Calculated properties

Formula; Case; Functional; Remark; Isotropic hyperfine coupling constant of ¹⁷⁷Hf [MHz]; Axial part (A∥ − A_iso)/2 of the ¹⁷⁷Hf hyperfine tensor [MHz]
m-hafnium oxide; Sc_Hf-v_O associate, charge +2, spin 1/2, on the O site with 3 Hf at a mean 2.08 Å, about C1 symmetry, nucleus: Hf with 7 O at 2.04 to 2.26 Å, 4.61 Å from the atom with the most spin; PBEsol on HSE06 geometries; the isotropic part lacks core polarization; 1.93; 1.32